DFT (PBEsol) run on AuSnSb2 (No. 122) finished: electronic density of states near the Fermi level (within about 0.4 eV) = 0.440 states/eV per atom
DFT (r2SCAN) run on Pd2Si (Fm-3m), Ga substituting for Si, 1 in 8 finished: electronic density of states near the Fermi level (within about 0.4 eV) = 0.416 states/eV per atom
DFT (r2SCAN) run on V4W5 (No. 139), Ti_V, 12.5% Ti finished: electronic density of states near the Fermi level (within about 0.4 eV) = 0.839 states/eV per atom
DFT (PBEsol) run on Fe2Mn (No. 164) (remark: doubtful) finished: electronic density of states near the Fermi level (within about 0.4 eV) = 1.255 states/eV per atom, DOS spin polarization near EF = 38.44 %
DFT (r2SCAN) run on Si2C (No. 119), As_Si (next to 4 C), 1 in 20 finished: electronic density of states near the Fermi level (within about 0.4 eV) = 0.145 states/eV per atom
hybrid DFT (HSE06) run on LaPtBN (No. 129), Y_La, 1 in 8 finished: electronic density of states near the Fermi level (within about 0.4 eV) = 0.222 states/eV per atom
DFT (r2SCAN) run on Ga2NAs (No. 160), Ga_As^×, 28-atom cell finished: electronic density of states near the Fermi level (within about 0.4 eV) = 0.157 states/eV per atom
AM05 run on SrCu3 (No. 12) finished: electronic density of states near the Fermi level (within about 0.4 eV) = 0.449 states/eV per atom